{"compound": "chalcopyrite GaAlP₂", "method": "DFT-r2SCAN", "lowest optical phonon at the zone centre (negative if imaginary) [cm⁻¹]": 118.9, "mean lattice thermal conductivity at 300 K [W/(m K)]": 44.90, "lattice thermal conductivity across the c axis at 300 K [W/(m K)]": 44.86, "lattice thermal conductivity along the c axis at 300 K [W/(m K)]": 44.97, "mean lattice thermal conductivity at 300 K with a single isotope of each element [W/(m K)]": 45.84}
{"compound": "copper titanium bromide Cu₂TiBr₆", "space_group": "R3̄, rhombohedral", "method": "r2SCAN+rVV10", "lowest optical phonon at the zone centre (negative if imaginary) [cm⁻¹]": 44.69}
{"compound": "silver cadmium tin sulfide Ag₂CdSnS₄", "space_group": "Pm, monoclinic", "method": "PET-OMat-S (machine-learned potential)", "lowest optical phonon at the zone centre (negative if imaginary) [cm⁻¹]": 24.72}
{"compound": "Ga2AlNAs2", "space_group": "I-4m2", "system": "at 10 GPa", "method": "DFT-r2SCAN", "lowest optical phonon at the zone centre (negative if imaginary) [cm⁻¹]": 73.63}
{"compound": "titanium tantalum aluminum carbide Ti₂TaAlC₂", "space_group": "P6₃mc, hexagonal", "method": "DFT-PBEsol", "lowest optical phonon at the zone centre (negative if imaginary) [cm⁻¹]": 61.51, "resistivity from phonons at 300 K (in the basal plane) [μΩ cm]": 25.91, "resistivity from phonons at 300 K (along c) [μΩ cm]": 40.22, "electron-phonon coupling constant λ": 0.247, "electrons' mean free path at 300 K [nm]": 8.164}
{"compound": "BaAu₂Ga₂ intermetallic", "space_group": "I4/mmm, tetragonal", "system": "[001] axis strained uniaxially by +2.25%", "method": "DFT-HSE06", "lowest optical phonon at the zone centre (negative if imaginary) [cm⁻¹]": 54.44}
{"compound": "iron manganese boride FeMn₃B₂", "space_group": "Fmm2, orthorhombic", "system": "biaxial ε∥ = -1%, (001) plane", "method": "DFT-r2SCAN", "lowest optical phonon at the zone centre (negative if imaginary) [cm⁻¹]": 259.5}
{"compound": "cadmium gallium bismuth selenide CdGa₄Bi₄Se", "space_group": "R3m, rhombohedral", "method": "PET-OMAD-S (machine-learned potential)", "lowest optical phonon at the zone centre (negative if imaginary) [cm⁻¹]": 18.93}
{"compound": "AgGaGeS₄", "space_group": "I4̄, tetragonal", "method": "PET-OMAD-S (machine-learned potential)", "lowest optical phonon at the zone centre (negative if imaginary) [cm⁻¹]": 61.69}
{"compound": "Zn₂SSe", "space_group": "Pmn2₁, orthorhombic", "method": "DFT-PBEsol", "lowest optical phonon at the zone centre (negative if imaginary) [cm⁻¹]": 62.97, "mean lattice thermal conductivity at 300 K [W/(m K)]": 16.79, "mean lattice thermal conductivity at 300 K with a single isotope of each element [W/(m K)]": 17.58}
{"compound": "Sr2ZnO3", "space_group": "Pnma", "system": "+2% biaxial strain in the (100) plane, other dimensions held", "method": "DFT-r2SCAN", "lowest optical phonon at the zone centre (negative if imaginary) [cm⁻¹]": 57.76, "mean electronic relative permittivity": 3.764, "long-wavelength refractive index (mean over directions)": 1.940}
{"compound": "YSbO₂S", "space_group": "P3m1, trigonal", "method": "MACE-MPA-0+D3(BJ) (machine-learned potential)", "lowest optical phonon at the zone centre (negative if imaginary) [cm⁻¹]": 89.57}
{"compound": "KHI₂", "space_group": "I4/mcm, tetragonal", "system": "biaxial ε∥ = +1.5%, (001) plane", "method": "DFT-PBEsol", "lowest optical phonon at the zone centre (negative if imaginary) [cm⁻¹]": 26.80, "mean electronic relative permittivity": 3.610, "long-wavelength refractive index (mean over directions)": 1.900, "birefringence (extraordinary less ordinary index)": -0.294}
{"compound": "indium aluminum gallium selenide InAlGa₂Se₆", "space_group": "Cm, monoclinic", "method": "DFT-HSE06", "lowest optical phonon at the zone centre (negative if imaginary) [cm⁻¹]": 50.52}
{"compound": "Sc2TeS", "space_group": "R3m", "system": "-2% biaxial strain in the (11-20) plane", "method": "PET-OMat-S (machine-learned potential)", "lowest optical phonon at the zone centre (negative if imaginary) [cm⁻¹]": 145.8}
{"compound": "Ta3TiV2N6", "space_group": "P-6", "method": "PET-OMAD-S (machine-learned potential)", "lowest optical phonon at the zone centre (negative if imaginary) [cm⁻¹]": 163.4}
{"compound": "Ga₅PAs₄", "space_group": "I4̄, tetragonal", "method": "DFT-PBEsol", "lowest optical phonon at the zone centre (negative if imaginary) [cm⁻¹]": 89.23}
{"compound": "BaTeI", "space_group": "Immm, orthorhombic", "method": "DFT-PBEsol", "lowest optical phonon at the zone centre (negative if imaginary) [cm⁻¹]": 24.12}
{"compound": "cubic TiS2", "space_group": "Fd-3m", "system": "+4.5% shear strain between [110] and [001]", "method": "PET-OMat-S (machine-learned potential)", "lowest optical phonon at the zone centre (negative if imaginary) [cm⁻¹]": -82.05}
{"compound": "L12 MnNi₃", "system": "+2% strain along [001], no Poisson relaxation", "method": "PET-OMat-S (machine-learned potential)", "lowest optical phonon at the zone centre (negative if imaginary) [cm⁻¹]": 199.6}
{"compound": "IrGe2", "space_group": "Pnnm", "method": "DFT-PBEsol", "lowest optical phonon at the zone centre (negative if imaginary) [cm⁻¹]": 56.31}
{"compound": "YGaAl2N4", "space_group": "Pmm2", "system": "on the lattice of ScGaAl2N4", "method": "GAM", "lowest optical phonon at the zone centre (negative if imaginary) [cm⁻¹]": 124.9, "mean electronic relative permittivity": 5.563, "long-wavelength refractive index (mean over directions)": 2.359}
{"compound": "magnesium platinum zinc germanide Mg₃PtZn₃Ge₂", "space_group": "P6̄2m, hexagonal", "method": "PET-OMAD-S (machine-learned potential)", "lowest optical phonon at the zone centre (negative if imaginary) [cm⁻¹]": 51.48}
{"compound": "Fe2Co3Pt", "space_group": "P4mm", "method": "DFT-PBEsol", "remark": "doubtful: it relaxed to a cell whose proportions differ from the given one's by over 8%", "lowest optical phonon at the zone centre (negative if imaginary) [cm⁻¹]": 89.43}